DFT results

Task: estimate the RPBE + harmonic transition-state theory on rescaled r2SCAN geometries and vibrations result for interstitial N (N_i) diffusion in tetragonal WSi2 [I4/mmm] (in the (001) plane, along the fastest axis) (remark: not checked against measurements).
Answer: log10 of the diffusion coefficient in m²/s at 100 °C -18.1, log10 of the diffusion coefficient in m²/s at 400 °C -13.0, log10 of the diffusion coefficient in m²/s at 800 °C -10.7, activation energy for diffusion from the Arrhenius slope at 400 °C 0.83 eV and log₁₀[D₀/(m² s⁻¹)] at 400 °C -6.8

Q: What does PBEsol + harmonic transition-state theory on rescaled RPBE geometries and vibrations give for interstitial C (C_i) diffusion in hexagonal Co [P63/mmc] (FM, minimum diffusivity direction, along [001]) (remark: the same calculation in RPBE missed its lab check on diffusivities)?
A: The log10 of the diffusion coefficient in m²/s at 100 °C is -29.7, the log10 of the diffusion coefficient in m²/s at 400 °C is -19.1, the log10 of the diffusion coefficient in m²/s at 800 °C is -14.2, the activation energy for diffusion from the Arrhenius slope at 400 °C is 1.75 eV and the log₁₀[D₀/(m² s⁻¹)] at 400 °C is -6.0.

Task: estimate the PBEsol + harmonic transition-state theory on rescaled r2SCAN geometries and vibrations result for interstitial Br (Br_i) diffusion in trigonal Ni2Al3 [P-3m1] (kick-out configuration with Br in place of Ni at the energy minimum, transport in the fastest direction, lying within the (001) plane) (remark: not checked against measurements; the lowest interstitial has a host atom off its site, which may take a high barrier to reach; one saddle of the network is mostly a move of host atoms, with an assumed prefactor; most of the impurity would be trapped at vacancies, so a measured diffusivity would be lower; reaching this path from the most stable site may cost more).
Answer: log10 of the diffusion coefficient in m²/s at 100 °C -16.9, log10 of the diffusion coefficient in m²/s at 400 °C -12.6, log10 of the diffusion coefficient in m²/s at 800 °C -10.6, activation energy for diffusion from the Arrhenius slope at 400 °C 0.71 eV and log₁₀[D₀/(m² s⁻¹)] at 400 °C -7.3

Q: What does PBEsol + harmonic transition-state theory on rescaled r2SCAN geometries and vibrations give for interstitial P (P_i) diffusion in orthorhombic MoN [Pnma] (kick-out configuration with P in place of N at the energy minimum, transport along the fastest axis [001]) (remark: not checked against measurements; the small cell strains the interstitial, raising its energy; the small cell strains the saddle, raising its energy; one saddle of the network is mostly a move of host atoms, with an assumed prefactor; a lower path may have been missed; most of the impurity would be trapped at vacancies, so a measured diffusivity would be lower; reaching this path from the most stable site may cost more)?
A: The log10 of the diffusion coefficient in m²/s at 100 °C is -51.9, the log10 of the diffusion coefficient in m²/s at 400 °C is -31.7, the log10 of the diffusion coefficient in m²/s at 800 °C is -22.3, the activation energy for diffusion from the Arrhenius slope at 400 °C is 3.36 eV and the log₁₀[D₀/(m² s⁻¹)] at 400 °C is -6.6.

Task: estimate the r2SCAN+rVV10 + harmonic transition-state theory on rescaled r2SCAN geometries and vibrations result for P migration by the interstitial mechanism in Al [Fm-3m] (remark: not checked against measurements; the barrier differs much at the rougher settings that chose the path; most of the impurity would be trapped at vacancies, so a measured diffusivity would be lower).
Answer: log10 of the diffusion coefficient in m²/s at 100 °C -10.8, log10 of the diffusion coefficient in m²/s at 400 °C -9.5, log10 of the diffusion coefficient in m²/s at 800 °C -8.8, activation energy for diffusion from the Arrhenius slope at 400 °C 0.23 eV and log₁₀[D₀/(m² s⁻¹)] at 400 °C -7.7

Q: What does RPBE + harmonic transition-state theory on rescaled r2SCAN geometries and vibrations give for an excess oxygen atom in a-Ru46W28N26 (ensemble average over cells, tunneling effects ignored) (remark: not checked against measurements; the glass itself settled at a site, which makes this unsure; a most stable site has a host atom moved to another place, and a lower one may have been missed; leaves out a cell with no converged saddle; for H in metallic glasses such barriers are mostly above the measured ones; a learned potential made the glass; may be off by several orders of magnitude)?
A: The log10 of the diffusion coefficient in m²/s at 25 °C is -40.5, the log10 of the diffusion coefficient in m²/s at 100 °C is -33.7 and the log10 of the diffusion coefficient in m²/s at 400 °C is -21.7.

Q: What does r2SCAN+rVV10 + harmonic transition-state theory on rescaled r2SCAN geometries and vibrations give for interstitial C (C_i) diffusion in hexagonal TiB2 [P6/mmm] (in the (001) plane, along the fastest axis) (remark: not checked against measurements; one hop wasn't confirmed by a DFT saddle, so a barrier may be higher; most of the impurity would be trapped at vacancies, so a measured diffusivity would be lower; reaching this path from the most stable site may cost more)?
A: The log10 of the diffusion coefficient in m²/s at 100 °C is -8.8, the log10 of the diffusion coefficient in m²/s at 400 °C is -8.3, the log10 of the diffusion coefficient in m²/s at 800 °C is -8.1, the activation energy for diffusion from the Arrhenius slope at 400 °C is 0.08 eV and the log₁₀[D₀/(m² s⁻¹)] at 400 °C is -7.7.

Q: What does r2SCAN+rVV10 + harmonic transition-state theory on rescaled r2SCAN geometries and vibrations give for interstitial B (B_i) diffusion in cubic Ta [Im-3m] (remark: the same calculation in r2SCAN missed its lab check on diffusivities)?
A: The log10 of the diffusion coefficient in m²/s at 100 °C is -20.2, the log10 of the diffusion coefficient in m²/s at 400 °C is -14.1, the log10 of the diffusion coefficient in m²/s at 800 °C is -11.3, the activation energy for diffusion from the Arrhenius slope at 400 °C is 1.01 eV and the log₁₀[D₀/(m² s⁻¹)] at 400 °C is -6.5.

Task: estimate the r2SCAN+rVV10 + harmonic transition-state theory on rescaled r2SCAN geometries and vibrations result for interstitial Cl (Cl_i) diffusion in trigonal Ta2C [P-3m1] (kick-out configuration with Cl in place of C at the energy minimum, transport in the fastest direction, lying within the (001) plane) (remark: not checked against measurements; the lowest interstitial has a host atom off its site, which may take a high barrier to reach; in the undisturbed crystal it would dissolve less, bind to vacancies more strongly and perhaps move faster; one saddle of the network is mostly a move of host atoms, with an assumed prefactor; one hop wasn't confirmed by a DFT saddle, so a barrier may be higher; most of the impurity would be trapped at vacancies, so a measured diffusivity would be lower; reaching this path from the most stable site may cost more).
Answer: log10 of the diffusion coefficient in m²/s at 100 °C -39.9, log10 of the diffusion coefficient in m²/s at 400 °C -25.5, log10 of the diffusion coefficient in m²/s at 800 °C -18.8, activation energy for diffusion from the Arrhenius slope at 400 °C 2.39 eV and log₁₀[D₀/(m² s⁻¹)] at 400 °C -7.6

Task: estimate the PBEsol + harmonic transition-state theory on rescaled r2SCAN geometries and vibrations result for interstitial Br (Br_i) diffusion in orthorhombic Ni2Si [Pnma] (ground state Br_Si with the Si atom pushed out, slow axis [010]) (remark: not checked against measurements; the whole cell distorts with the interstitial, so it may depend much on the cell's size; the small cell strains the interstitial, raising its energy; the small cell strains the saddle, raising its energy; the whole cell distorts at a saddle, so it may depend much on the cell's size; one saddle of the network is mostly a move of host atoms, with an assumed prefactor; an unconverged hop may be higher; a lower path may have been missed; most of the impurity would be trapped at vacancies, so a measured diffusivity would be lower).
Answer: log10 of the diffusion coefficient in m²/s at 100 °C -19.1, log10 of the diffusion coefficient in m²/s at 400 °C -13.9, log10 of the diffusion coefficient in m²/s at 800 °C -11.6, activation energy for diffusion from the Arrhenius slope at 400 °C 0.85 eV and log₁₀[D₀/(m² s⁻¹)] at 400 °C -7.6

Q: What does r2SCAN + harmonic transition-state theory give for N migration by the interstitial mechanism in RuTi [Pm-3m] (remark: not checked against measurements)?
A: The log10 of the diffusion coefficient in m²/s at 100 °C is -33.8, the log10 of the diffusion coefficient in m²/s at 400 °C is -21.6, the log10 of the diffusion coefficient in m²/s at 800 °C is -16.0, the activation energy for diffusion from the Arrhenius slope at 400 °C is 2.02 eV and the log₁₀[D₀/(m² s⁻¹)] at 400 °C is -6.5.

Task: estimate the PBEsol + harmonic transition-state theory on rescaled r2SCAN geometries and vibrations result for interstitial P (P_i) diffusion in cubic TaC [Fm-3m] (in its equilibrium configuration P kicks out a host C atom and occupies its site) (remark: not checked against measurements; the small cell strains the interstitial, raising its energy; the small cell strains the saddle, raising its energy; most of the impurity would be trapped at vacancies, so a measured diffusivity would be lower; reaching this path from the most stable site may cost more).
Answer: log10 of the diffusion coefficient in m²/s at 100 °C -46.4, log10 of the diffusion coefficient in m²/s at 400 °C -29.1, log10 of the diffusion coefficient in m²/s at 800 °C -21.1, activation energy for diffusion from the Arrhenius slope at 400 °C 2.86 eV and log₁₀[D₀/(m² s⁻¹)] at 400 °C -7.7

Task: estimate the PBEsol + harmonic transition-state theory on rescaled r2SCAN geometries and vibrations result for an extra N atom in amorphous Ru72B28 (mean over cells, no tunneling) (remark: not checked against measurements; a most stable site has a host atom moved to another place, and a lower one may have been missed; an unconverged hop may be higher; for H in metallic glasses such barriers are mostly above the measured ones; a learned potential made the glass; may be off by several orders of magnitude).
Answer: log10 of the diffusion coefficient in m²/s at 25 °C -34.0, log10 of the diffusion coefficient in m²/s at 100 °C -28.5 and log10 of the diffusion coefficient in m²/s at 400 °C -18.8

Task: estimate the PBEsol + harmonic transition-state theory on rescaled r2SCAN geometries and vibrations result for S migration by the interstitial mechanism in WC [P-6m2] (at rest S takes a site of C and pushes that atom out, in the fastest direction, within the (001) plane) (remark: not checked against measurements; the small cell strains the saddle, raising its energy; a lower path may have been missed; most of the impurity would be trapped at vacancies, so a measured diffusivity would be lower).
Answer: log10 of the diffusion coefficient in m²/s at 100 °C -59.6, log10 of the diffusion coefficient in m²/s at 400 °C -36.0, log10 of the diffusion coefficient in m²/s at 800 °C -25.1, activation energy for diffusion from the Arrhenius slope at 400 °C 3.92 eV and log₁₀[D₀/(m² s⁻¹)] at 400 °C -6.7

Q: What does r2SCAN + harmonic transition-state theory give for interstitial Ar (Ar_i) diffusion in tetragonal Ti2N [P42/mnm] (in the direction of most rapid transport, [001]) (remark: not checked against measurements; one saddle of the network is mostly a move of host atoms, with an assumed prefactor; in at least one functional the barrier is too small to resolve; rough, as the barrier is comparable to kT)?
A: The log10 of the diffusion coefficient in m²/s at 100 °C is -7.6, the log10 of the diffusion coefficient in m²/s at 400 °C is -7.5, the log10 of the diffusion coefficient in m²/s at 800 °C is -7.5, the activation energy for diffusion from the Arrhenius slope at 400 °C is 0.02 eV and the log₁₀[D₀/(m² s⁻¹)] at 400 °C is -7.4.

Q: What does r2SCAN + harmonic transition-state theory give for an excess argon atom in a-Ti37Al27C36 (ensemble average over cells, tunneling effects ignored) (remark: not checked against measurements; a site's energy may be too low, if the glass itself settled; a saddle's energy may be too low, if the glass itself settled; a most stable site has a host atom moved to another place, and a lower one may have been missed; an unconverged hop may be higher; mostly host atoms move at a saddle, so the prefactor is poor; leaves out a cell with no converged saddle; for H in metallic glasses such barriers are mostly above the measured ones; a learned potential made the glass; may be off by several orders of magnitude)?
A: The log10 of the diffusion coefficient in m²/s at 25 °C is -59.9, the log10 of the diffusion coefficient in m²/s at 100 °C is -49.3 and the log10 of the diffusion coefficient in m²/s at 400 °C is -30.5.

Q: What does r2SCAN+rVV10 + harmonic transition-state theory on rescaled r2SCAN geometries and vibrations give for interstitial C (C_i) diffusion in tetragonal Ta4N3 [I4/mmm] (C onto N site with N pushed out, fastest direction in the (001) plane) (remark: not checked against measurements; a lower path may have been missed)?
A: The log10 of the diffusion coefficient in m²/s at 100 °C is -63.4, the log10 of the diffusion coefficient in m²/s at 400 °C is -37.4, the log10 of the diffusion coefficient in m²/s at 800 °C is -25.4, the activation energy for diffusion from the Arrhenius slope at 400 °C is 4.31 eV and the log₁₀[D₀/(m² s⁻¹)] at 400 °C is -5.2.

Task: estimate the r2SCAN+rVV10 + harmonic transition-state theory on rescaled r2SCAN geometries and vibrations result for interstitial H (H_i) diffusion in hexagonal Ta5N6 [P63/mcm] (slowest axis, which lies in the (001) plane, without tunneling correction) (remark: not checked against measurements; the real crystal is probably full of vacancies, unlike this ideal one; most of the impurity would be trapped at vacancies, so a measured diffusivity would be lower).
Answer: log10 of the diffusion coefficient in m²/s at 100 °C -44.5, log10 of the diffusion coefficient in m²/s at 400 °C -27.2, log10 of the diffusion coefficient in m²/s at 800 °C -19.2, activation energy for diffusion from the Arrhenius slope at 400 °C 2.87 eV and log₁₀[D₀/(m² s⁻¹)] at 400 °C -5.7

Q: What does RPBE + harmonic transition-state theory on rescaled r2SCAN geometries and vibrations give for an extra O atom in amorphous Ta36Si14N50 (mean over cells, no tunneling) (remark: not checked against measurements; a most stable site has a host atom moved to another place, and a lower one may have been missed; one hop may have a higher saddle; the chain of hops may not join up in DFT; leaves out a cell with no converged saddle; for H in metallic glasses such barriers are mostly above the measured ones; a learned potential made the glass; may be off by several orders of magnitude)?
A: The log10 of the diffusion coefficient in m²/s at 25 °C is -50.2, the log10 of the diffusion coefficient in m²/s at 100 °C is -41.4 and the log10 of the diffusion coefficient in m²/s at 400 °C is -25.9.

Q: What does r2SCAN + harmonic transition-state theory give for interstitial C (C_i) diffusion in tetragonal Ta4N5 [I4/m] (carbon substitutes for and ejects a lattice nitrogen atom during migration, within the (001) plane, where diffusion is slowest) (remark: not checked against measurements; most of the impurity would be trapped at vacancies, so a measured diffusivity would be lower)?
A: The log10 of the diffusion coefficient in m²/s at 100 °C is -59.9, the log10 of the diffusion coefficient in m²/s at 400 °C is -35.5, the log10 of the diffusion coefficient in m²/s at 800 °C is -24.1, the activation energy for diffusion from the Arrhenius slope at 400 °C is 4.07 eV and the log₁₀[D₀/(m² s⁻¹)] at 400 °C is -5.0.

Task: estimate the r2SCAN+rVV10 + harmonic transition-state theory on rescaled r2SCAN geometries and vibrations result for interstitial Br (Br_i) diffusion in cubic ZrN [Fm-3m] (in its equilibrium configuration Br kicks out a host N atom and occupies its site) (remark: not checked against measurements; the small cell strains the interstitial, raising its energy; the small cell strains the saddle, raising its energy; most of the impurity would be trapped at vacancies, so a measured diffusivity would be lower).
Answer: log10 of the diffusion coefficient in m²/s at 100 °C -46.0, log10 of the diffusion coefficient in m²/s at 400 °C -28.7, log10 of the diffusion coefficient in m²/s at 800 °C -20.7, activation energy for diffusion from the Arrhenius slope at 400 °C 2.87 eV and log₁₀[D₀/(m² s⁻¹)] at 400 °C -7.2

Q: What does r2SCAN + harmonic transition-state theory give for interstitial C (C_i) diffusion in cubic Mo3Si [Pm-3n] (remark: not checked against measurements; most of the impurity would be trapped at vacancies, so a measured diffusivity would be lower)?
A: The log10 of the diffusion coefficient in m²/s at 100 °C is -11.7, the log10 of the diffusion coefficient in m²/s at 400 °C is -9.4, the log10 of the diffusion coefficient in m²/s at 800 °C is -8.5, the activation energy for diffusion from the Arrhenius slope at 400 °C is 0.36 eV and the log₁₀[D₀/(m² s⁻¹)] at 400 °C is -6.7.

Q: What does RPBE + harmonic transition-state theory on rescaled r2SCAN geometries and vibrations give for interstitial Cl (Cl_i) diffusion in hexagonal Ti [P63/mmc] ([001] direction, where diffusivity is lowest) (remark: not checked against measurements)?
A: The log10 of the diffusion coefficient in m²/s at 100 °C is -25.3, the log10 of the diffusion coefficient in m²/s at 400 °C is -16.6, the log10 of the diffusion coefficient in m²/s at 800 °C is -12.5, the activation energy for diffusion from the Arrhenius slope at 400 °C is 1.45 eV and the log₁₀[D₀/(m² s⁻¹)] at 400 °C is -5.7.

Task: estimate the PBEsol + harmonic transition-state theory on rescaled r2SCAN geometries and vibrations result for H migration by the interstitial mechanism in CoSi [P213] (no tunneling) (remark: not checked against measurements; one hop wasn't confirmed by a DFT saddle, so a barrier may be higher).
Answer: log10 of the diffusion coefficient in m²/s at 100 °C -19.6, log10 of the diffusion coefficient in m²/s at 400 °C -13.4, log10 of the diffusion coefficient in m²/s at 800 °C -10.5, activation energy for diffusion from the Arrhenius slope at 400 °C 1.03 eV and log₁₀[D₀/(m² s⁻¹)] at 400 °C -5.7

Q: What does PBEsol + harmonic transition-state theory on rescaled r2SCAN geometries and vibrations give for interstitial Cl (Cl_i) diffusion in hexagonal Ti5Si3 [P63/mcm] (in the direction of most rapid transport, [001]) (remark: not checked against measurements; one saddle of the network is mostly a move of host atoms, with an assumed prefactor)?
A: The log10 of the diffusion coefficient in m²/s at 100 °C is -46.0, the log10 of the diffusion coefficient in m²/s at 400 °C is -28.4, the log10 of the diffusion coefficient in m²/s at 800 °C is -20.2, the activation energy for diffusion from the Arrhenius slope at 400 °C is 2.93 eV and the log₁₀[D₀/(m² s⁻¹)] at 400 °C is -6.5.

Q: What does PBEsol + harmonic transition-state theory on rescaled r2SCAN geometries and vibrations give for an excess fluorine atom in a-TiN (ensemble average over cells, tunneling effects ignored) (remark: not checked against measurements; the glass itself settled at a site, which makes this unsure; a most stable site has a host atom moved to another place, and a lower one may have been missed; a cell of the glass isn't fully settled; the settled glass's own saddles weren't calculated, which makes the barrier unsure; for H in metallic glasses such barriers are mostly above the measured ones; a learned potential made the glass; may be off by several orders of magnitude)?
A: The log10 of the diffusion coefficient in m²/s at 25 °C is -63.6, the log10 of the diffusion coefficient in m²/s at 100 °C is -52.2 and the log10 of the diffusion coefficient in m²/s at 400 °C is -32.1.

Task: estimate the r2SCAN + harmonic transition-state theory result for P migration by the interstitial mechanism in TiSi [Pnma] (in the slowest direction, along [001]) (remark: not checked against measurements; most of the impurity would be trapped at vacancies, so a measured diffusivity would be lower).
Answer: log10 of the diffusion coefficient in m²/s at 100 °C -36.0, log10 of the diffusion coefficient in m²/s at 400 °C -22.7, log10 of the diffusion coefficient in m²/s at 800 °C -16.6, activation energy for diffusion from the Arrhenius slope at 400 °C 2.20 eV and log₁₀[D₀/(m² s⁻¹)] at 400 °C -6.2

Task: estimate the r2SCAN+rVV10 + harmonic transition-state theory on rescaled r2SCAN geometries and vibrations result for Cl migration by the interstitial mechanism in RuO2 [P42/mnm] (at rest Cl takes a site of O and pushes that atom out, in the slowest direction, within the (001) plane) (remark: not checked against measurements; run without spin, though r2SCAN would give the crystal moments; one saddle of the network is mostly a move of host atoms, with an assumed prefactor; an unconverged hop may be higher; most of the impurity would be trapped at vacancies, so a measured diffusivity would be lower; reaching this path from the most stable site may cost more).
Answer: log10 of the diffusion coefficient in m²/s at 100 °C -19.6, log10 of the diffusion coefficient in m²/s at 400 °C -14.3, log10 of the diffusion coefficient in m²/s at 800 °C -11.8, activation energy for diffusion from the Arrhenius slope at 400 °C 0.88 eV and log₁₀[D₀/(m² s⁻¹)] at 400 °C -7.7

Task: estimate the r2SCAN + harmonic transition-state theory result for interstitial B (B_i) diffusion in hexagonal MoP [P-6m2] (in the (001) plane, where transport is slowest) (remark: not checked against measurements; most of the impurity would be trapped at vacancies, so a measured diffusivity would be lower).
Answer: log10 of the diffusion coefficient in m²/s at 100 °C -28.7, log10 of the diffusion coefficient in m²/s at 400 °C -18.8, log10 of the diffusion coefficient in m²/s at 800 °C -14.3, activation energy for diffusion from the Arrhenius slope at 400 °C 1.64 eV and log₁₀[D₀/(m² s⁻¹)] at 400 °C -6.6

Task: estimate the RPBE + harmonic transition-state theory on rescaled r2SCAN geometries and vibrations result for interstitial I (I_i) diffusion in cubic W [Pm-3n] (remark: not checked against measurements; the small cell strains the interstitial, raising its energy; the small cell strains the saddle, raising its energy; most of the impurity would be trapped at vacancies, so a measured diffusivity would be lower).
Answer: log10 of the diffusion coefficient in m²/s at 100 °C -16.9, log10 of the diffusion coefficient in m²/s at 400 °C -12.5, log10 of the diffusion coefficient in m²/s at 800 °C -10.5, activation energy for diffusion from the Arrhenius slope at 400 °C 0.73 eV and log₁₀[D₀/(m² s⁻¹)] at 400 °C -7.0

Q: What does r2SCAN + harmonic transition-state theory give for interstitial Br (Br_i) diffusion in hexagonal TaN [P-6m2] (resting configuration: Br substituting for N, displaced N atom pushed off its site, minimum-diffusivity direction within the (001) plane) (remark: not checked against measurements; the small cell strains the interstitial, raising its energy; the small cell strains the saddle, raising its energy; a lower path may have been missed; most of the impurity would be trapped at vacancies, so a measured diffusivity would be lower; reaching this path from the most stable site may cost more)?
A: The log10 of the diffusion coefficient in m²/s at 100 °C is -88.0, the log10 of the diffusion coefficient in m²/s at 400 °C is -51.8, the log10 of the diffusion coefficient in m²/s at 800 °C is -35.0, the activation energy for diffusion from the Arrhenius slope at 400 °C is 6.02 eV and the log₁₀[D₀/(m² s⁻¹)] at 400 °C is -6.7.

Q: What does RPBE + harmonic transition-state theory on rescaled r2SCAN geometries and vibrations give for interstitial B (B_i) diffusion in hexagonal Ta2AlC [P63/mmc] (ground state B_C with the C atom pushed out, slow axis [001]) (remark: not checked against measurements; the lowest interstitial has a host atom off its site, which may take a high barrier to reach; in the undisturbed crystal it would dissolve less, bind to vacancies more strongly and perhaps move faster; most of the impurity would be trapped at vacancies, so a measured diffusivity would be lower; reaching this path from the most stable site may cost more)?
A: The log10 of the diffusion coefficient in m²/s at 100 °C is -62.4, the log10 of the diffusion coefficient in m²/s at 400 °C is -37.2, the log10 of the diffusion coefficient in m²/s at 800 °C is -25.5, the activation energy for diffusion from the Arrhenius slope at 400 °C is 4.18 eV and the log₁₀[D₀/(m² s⁻¹)] at 400 °C is -5.9.